Crystal; Case; Theory; Remark; Result
aqueous-phase hydrolysis of the Si-Ge linkage by water in the Si(GeH3)(OH)2-GeH3 cluster representing SiGe; pure water, 3 explicit water molecules added, via the associative pathway; LC-ωPBE-D3(BJ)/SMD//B3LYP-D4; "this method missed its lab check; in ωB97M-V/SMD it lies below a neighboring minimum, so is no barrier from that side"; "Gibbs energy of activation for TS1 measured from the separated reactants (Si-O formation and H transfer, 25 °C) 75.4 kJ mol⁻¹; ΔG(TS3, H transfer) vs. separated reactants at 25 °C 57.8 kJ mol⁻¹"
oxidation by the HO2⁻ anion in water of the Si-Ge bond in a Si(OSiH3)(GeH3)2-GeH3 cluster representing SiGe with a native oxide layer; stepwise oxidation mechanism, 3 additional explicit waters, etchant concentration 1 mol/L; ωB97M-V/C-PCM//B3LYP-D4; "this method missed its lab check; no saddle was found, so a constrained structure stands in for it; in ωB97M-V/SMD it lies below a neighboring minimum, so is no barrier from that side"; free energy of the Si–O bond-forming transition state TS1 relative to the isolated reactants at 25 °C 23.1 kJ mol⁻¹
the aqueous oxidation of the In-As bond of In(OH)2(H2O)-AsH2 (a cluster model of InAs) by Br2; 3 further explicit waters, etchant at 1 mol/L, multistep oxidation; ωB97M-V/SMD//B3LYP-D4; "this method missed its lab check; no saddle was found, so a constrained structure stands in for it; in ωB97M-V/SMD it lies below a neighboring minimum, so is no barrier from that side; includes the metal's uptake of water; the metal may hold too few waters"; "Gibbs energy of the first transition state relative to the separated reactants (As-Br forms and Br-Br breaks, 25 °C) 12.1 kJ/mol; Gibbs energy of the second transition state relative to the separated reactants (As-Br forms and In-As breaks, 25 °C) -175.5 kJ/mol"
F⁻ attack on a SiH2F-GeH3 cluster representing SiGe with Si–Ge bond rupture in aqueous medium; associative attack at 1 molar etchant, with 3 more water molecules included explicitly; ωB97M-V/C-PCM//B3LYP-D4; "this method missed its lab check; no saddle was found, so a constrained structure stands in for it; in ωB97M-V/SMD it lies below a neighboring minimum, so is no barrier from that side"; free energy of the Si–F bond-forming transition state TS1 relative to the isolated reactants at 25 °C 37.4 kJ mol⁻¹